Simulation summary

Within hybrid DFT (HSE06), C2GaInO2Y2 (No. 156) (2:2 superlattice) is found to have a volumetric mass density of 5.965 g/cc, a ⟨d_NN⟩ of 2.138 Å, a unit-cell edge length a of 3.528 Å, a unit-cell edge length c of 21.61 Å, an average bond length from Ga to its 4 closest atoms of 2.092 Å and an average bond length from In to its 4 closest atoms of 2.220 Å.
GeHfRu (No. 187) was studied in MS-B86bl, where its density of states within about 0.4 eV of the Fermi energy equals 0.635 states/eV per atom.
Within PBEsol+DMFT, A15 AuV3 is found to have a theoretical E_g of 0.00 eV. In the lab, AuV3 (Pm-3n) shows a band gap of 0 eV (A15, a metal, no gap).
Co4GaMn2Si (No. 123) (1:1 superlattice) was studied in DFT (PBEsol), where its volume equals 10.9 A^3/atom.
Within hybrid DFT (HSE06), CdHgMgSe4Zn (No. 25) (1:1 superlattice) is found to have a volume of 26.9 A^3/atom.
Within DFT (PBEsol), Sn2Ge2SeSTe2 (Pm) (1 + 1 superlattice) (remark: doubtful) is found to have a directional harmonic mean hole mass ⟨1/m_h*⟩⁻¹ of 0.127 mₑ.
FeCoPt2 (Pmm2) was studied in EAM (force field), where its elastic Debye temperature θ_D equals 279.3 K.
Within DFT (r2SCAN), Co2Mn4SiSn (No. 115) (2:2 superlattice) (remark: doubtful: it includes the strain energy of another functional's geometry) is found to have an E_f of -0.11 eV/atom.
Within PET-MAD-S 1.6 (machine-learned potential), AgAuPd4Sn2 (No. 123) (1:1 superlattice) is found to have a G_Hill of 19.04 GPa, a Hill-averaged Young's modulus of 54.32 GPa, a Poisson's ratio (Voigt–Reuss–Hill average) of 0.427, a v_L (polycrystal) of 3.550 km/s, a S-wave velocity of the polycrystalline material of 1.270 km/s and an elastic Debye temperature θ_D of 167.0 K.
Within DFT (LDA), Ba2Co3Pb4Rh3 (No. 191) (1:1 superlattice) (remark: doubtful) is found to have a density of states within about 0.4 eV of the Fermi energy of 0.973 states/eV per atom, a spin polarization near E_F of -30.92 % and a largest atomic spin magnetic moment of 0.406 Bohr magnetons.
Within PBEsol+DMFT, Co6TaTi (No. 107) (1:1 superlattice) is found to have a long-time d-shell moment in the paramagnet (maximum over sites) of 0.392 Bohr magnetons, a largest unscreened (instantaneous) d-shell local moment of 1.611 Bohr magnetons and a mass enhancement m*/m of 1.588.
GaNb2O8Sc (No. 3) (1:1 superlattice) was studied in DFT (r2SCAN), where its CBM effective mass equals 1.73 mₑ.